Simulation summary

ScMgGa in P63/mmc by DFT-r2SCAN -> resistivity times mean free path along worst axis 20.0 ×10⁻¹⁶ Ω m²
orthorhombic Gd2O5C in No. 63 by r2SCAN shifted to the HSE06 gap -> refractive index at 589 nm (along a) 1.83, refractive index at 589 nm (along b) 1.93, refractive index at 589 nm (along c) 1.92
tetragonal AgPd2Ta in No. 123 by DFT-r2SCAN -> resistivity times mean free path along worst axis 11.8 ×10⁻¹⁶ Ω m²
Ag2HfS3 in C2/m by r2SCAN shifted to the HSE06 gap -> refractive index at long wavelengths 2.85, electronic permittivity 8.14, refractive index at 589 nm 3.23, birefringence at long wavelengths 0.041, birefringence at 589 nm 0.074, onset of direct absorption at 1 per μm 2.27 eV
Sr6Te5Se in C2/m by DFT-r2SCAN -> r2SCAN gap without the coupling 2.16 eV
monoclinic GaCuMgCa in No. 12 by DFT-r2SCAN -> colour CIELAB (L*) 84, colour CIELAB (a*) 0.00, colour CIELAB (b*) 4, colour CIELAB (C*) 5
tetragonal BiSnIn6 in No. 123 by DFT-r2SCAN -> states at the Fermi level per eV per atom of its element (In 5s) 0.14, states at the Fermi level per eV per atom of its element (In 5p) 0.29, states at the Fermi level per eV per atom of its element (Sn 5s) 0.077, states at the Fermi level per eV per atom of its element (Sn 5p) 0.45, states at the Fermi level per eV per atom of its element (Bi 6s) 0.039, states at the Fermi level per eV per atom of its element (Bi 6p) 0.52
monoclinic CrKP2S7 in No. 5 by DFT-r2SCAN -> gap slope with pressure 6.6 meV/GPa, theoretical gap slope with log volume -0.12 eV, theoretical least direct gap slope with log volume 0.32 eV, log moment slope with log volume 0.09, hydrostatic bulk modulus 18.2 GPa
trigonal Au2EuCaSb2 in No. 156 by r2SCAN+rVV10 -> site moments (Eu) 6.88 μB
rhombohedral Sr7SnB6O18 in No. 148 by DFT-r2SCAN -> electron effective mass 0.67 m_e
orthorhombic Ga2Ti5Si2 in No. 64 by DFT-r2SCAN -> electrons per atom (filled shells, Si 3p) 3.1, band centre from the Fermi level (filled shells, Si 3p) -3.30 eV
tetragonal InYLa2 in No. 123 by DFT-r2SCAN -> shear modulus 29.1 GPa, Young's modulus 71.0 GPa, Poisson ratio 0.22, density 6.39 g/cm³, hydrostatic bulk modulus 42.0 GPa, universal anisotropy index 0.26
CuHPO3·2H2O in P21/c by r2SCAN+rVV10 -> mean Bader charge (Cu) 1.31 e, mean Bader charge (H) 0.39 e, mean Bader charge (P) 3.66 e, mean Bader charge (O) -1.39 e
monoclinic Ga2Zn3Mg2 in No. 12 by DFT-r2SCAN -> field gradient Vzz (Mg) -0.94 ×10²¹ V/m², field gradient's asymmetry (Mg) 0.32, quadrupole coupling size (Mg) 4.52 MHz, highest NQR line (Mg) 1.33 MHz, field gradient Vzz (Ga) 3.42 ×10²¹ V/m², field gradient's asymmetry (Ga) 0.66
monoclinic AuAsTe4 in No. 12 by r2SCAN+rVV10 -> reflectance (450 nm) 80 %, reflectance (550 nm) 83 %, reflectance (633 nm) 88 %, reflectance (650 nm) 88 %
rhombohedral Sc3MgCa3Se8 in No. 166 by DFT-r2SCAN -> theoretical band gap 0.00 eV